Computed values

ThSe [Pm-3m], (110) surface, 10.2 Å film
functional: PET-MAD-S 1.6 (machine-learned potential)
surface energy σ: 0.78 J/m2

PbSr3Te4 [P4/mmm], (110) face, 13.1 Å film
functional: GGA-PBEsol
surface energy σ: 0.30 J/m2

Al4NiPt2 [R-3m], (10-10) face, 6.0 Å film
functional: r2SCAN+rVV10
surface energy σ: 2.01 J/m2

Mg2Ge [P-62m], (10-10) face, 12.3 Å film
functional: GGA-PBEsol
surface energy σ: 0.91 J/m2

VSn2 [P6422], (0001) surface, 12.1 Å film
functional: PET-OMat-S (machine-learned potential)
surface energy σ: 0.69 J/m2

Cu2Ca2PAs [P-6m2], (11-20) face, 4.1 Å film
functional: optB86b-vdW
remark: doubtful: it includes the strain energy of another functional's geometry
surface energy σ: 1.17 J/m2

NiMo2W3 [Amm2], (010) face, 9.7 Å film
functional: HISS
remark: doubtful: it includes the strain energy of another functional's geometry
surface energy σ: 3.62 J/m2

Au4Pd3Y [Immm], (100) face, 9.9 Å film
functional: r2SCAN meta-GGA
surface energy σ: 1.36 J/m2

In2RuMg [Cmcm], (110) face, 9.7 Å film
functional: SG4
remark: doubtful: it includes the strain energy of another functional's geometry
surface energy σ: 1.34 J/m2

AlCu5 [P-62m], (10-10) face, 15.3 Å film
functional: r2SCAN meta-GGA
surface energy σ: 1.85 J/m2

SnHgCa2 [Fm-3m], (110) face, 8.0 Å film
functional: rev-vdW-DF2
remark: doubtful: it includes the strain energy of another functional's geometry
surface energy σ: 0.74 J/m2

GaNiV [P63/mmc], (11-20) face, 8.2 Å film
functional: PET-OMAD-S (machine-learned potential)
surface energy σ: 1.99 J/m2

Li2O [P42/mnm], (001) surface, 13.8 Å film
functional: r2SCAN meta-GGA
surface energy σ: 1.30 J/m2

Ni3In2 [P63/mmc], (10-10) surface, 9.0 Å film
functional: GGA-PBEsol
surface energy σ: 1.44 J/m2

TaBa2S2Se2 [I4/mmm], (100) face, 9.5 Å film
functional: GGA-PBEsol
surface energy σ: 0.54 J/m2

GaFe8 [I4/mmm], (110) face, 17.9 Å film
functional: GGA-PBEsol
surface energy σ: 3.03 J/m2